Simulation summary

MgZrZnIn (Pmmm, No. 47) by DFT (r2SCAN) => mean interband ε2 from 800 to 2500 nm 21
Zr3RhGa3Ge2 (P-62m) by DFT (r2SCAN) => mean interband ε2 from 800 to 2500 nm 32
Ba2Pt6ZnP (R-3m, No. 166) by DFT (r2SCAN) => mean interband ε2 from 800 to 2500 nm 29
LaAuZnGa2 (I-4m2, No. 119) by DFT (r2SCAN) => mean interband ε2 from 800 to 2500 nm 23
Ca2PtAlO6 (P21/c) by DFT (r2SCAN) => mean interband ε2 from 800 to 2500 nm 1.4
HfCuSiAs (P4/nmm, No. 129) by DFT (r2SCAN) => mean interband ε2 from 800 to 2500 nm 24
Sc3AgN (I4/mcm, No. 140) by DFT (r2SCAN) => mean interband ε2 from 800 to 2500 nm 14
Y2PdAu (P4/mmm) by DFT (r2SCAN) => mean interband ε2 from 800 to 2500 nm 16
W4Mn3 (P6/mmm, No. 191) by DFT (r2SCAN) => mean interband ε2 from 800 to 2500 nm 63
La7Ru2Ag2 (Cmmm, No. 65) by DFT (r2SCAN) => mean interband ε2 from 800 to 2500 nm 35
La3Y2TaN6 (C2/m, No. 12) by DFT (r2SCAN) => mean interband ε2 from 800 to 2500 nm 6.2
Mg3Rh2IrSn3 (P-62m) by DFT (r2SCAN) => mean interband ε2 from 800 to 2500 nm 32
Y2Ir5Ga4 (Fmmm) by DFT (r2SCAN) => mean interband ε2 from 800 to 2500 nm 45
Y2Rh3Sb (P63/mmc, No. 194) by DFT (r2SCAN) => mean interband ε2 from 800 to 2500 nm 35
Sc6GeAs3S2 (C2/m, No. 12) by DFT (r2SCAN) => mean interband ε2 from 800 to 2500 nm 9.2
Ba2RuIrSi2 (P-4m2, No. 115) by r2SCAN+rVV10 => mean interband ε2 from 800 to 2500 nm 16
Sc2ZrZn (Imm2, No. 44) by DFT (r2SCAN) => mean interband ε2 from 800 to 2500 nm 33
Zr5Al11 (P4mm) by DFT (r2SCAN) => mean interband ε2 from 800 to 2500 nm 35
Sc2Ni2Ge (Immm) by DFT (r2SCAN) => mean interband ε2 from 800 to 2500 nm 28
La3IrIn3Sn2 (P-62m) by DFT (r2SCAN) => mean interband ε2 from 800 to 2500 nm 19
ScZr2Pd9 (P4/mmm, No. 123) by DFT (r2SCAN) => mean interband ε2 from 800 to 2500 nm 4.8
Sc2CrB6 (Pbam) by DFT (r2SCAN) => mean interband ε2 from 800 to 2500 nm 24
Hf3MoB4 (Pm, No. 6) by DFT (r2SCAN) => mean interband ε2 from 800 to 2500 nm 25
BaIr2Sn2 (I4/mmm, No. 139) by DFT (r2SCAN) => mean interband ε2 from 800 to 2500 nm 21
Ho3Ir3Ga8 (Immm, No. 71) by DFT (r2SCAN) => mean interband ε2 from 800 to 2500 nm 31
Ti8Al4CN3 (P-3m1, No. 164) by DFT (r2SCAN) => mean interband ε2 from 800 to 2500 nm 27
Hf4GeSi (I422, No. 97) by DFT (r2SCAN) => mean interband ε2 from 800 to 2500 nm 24
NbPd6Sn (P4/mmm, No. 123) by DFT (r2SCAN) => mean interband ε2 from 800 to 2500 nm 43
Pd5CuAg4 (P4/mmm, No. 123) by DFT (r2SCAN) => mean interband ε2 from 800 to 2500 nm 16
Y6SiTe5 (C2/m, No. 12) by r2SCAN+rVV10 => mean interband ε2 from 800 to 2500 nm 15
La3Ru2Sn3 (C2/m) by DFT (r2SCAN) => mean interband ε2 from 800 to 2500 nm 35
Y3RhPtIn3Ge (P-6, No. 174) by DFT (r2SCAN) => mean interband ε2 from 800 to 2500 nm 22